We ran r2SCAN + T-matrix and Boltzmann transport on an arsenic-on-silicon substitution in beta-Si3N4 (charge -1, As relaxed off the site, like an interstitial beside a vacancy, no free-carrier scattering, 1e20 defects/cm³, averaged over directions) (remark: this method missed its lab check on dopants that give free carriers; the defect's scattering is probably a little low; may not be converged in the phonon mesh; this method makes the pure crystal's conductivity far too high) and found that its thermal resistivity increment ΔW (300 K) is 7.3 m K/kW.